## clean Mo(110) single-crystal surface, ordered monolayer of the carboxylic acid C5H10O2 (R-COOH → RCOO* + ½ H2, R = butyl), molecules packed at 4.77 per nm², 1 to a cell
BEEF-vdW on rev-vdW-DF2 geometries results
remark: not checked against measurements
substrate workfunction (WF) before SAM deposition: 4.79 eV

## bare Cu(100), ordered monolayer of the thiol C11H24S (R-SH → RS* + ½ H2, R = undecyl), 3.94 molecules per nm², 1 per cell
optB88-vdW on rev-vdW-DF2 geometries results
remark: not checked against measurements; noisy by about 0.05 eV
substrate workfunction (WF) before SAM deposition: 4.84 eV